Computed values

* antiperovskite Ho3InN: DFT (r2SCAN) DOS(EF) 0.36 per eV per atom
* LaScMg2Ag4 (R-3m): DFT (r2SCAN) DOS(EF) 0.78 per eV per atom
* Ca3N (#193): r2SCAN+rVV10 DOS(EF) 0.46 per eV per atom
* La8Te (P-62m): DFT (r2SCAN) DOS(EF) 1.34 per eV per atom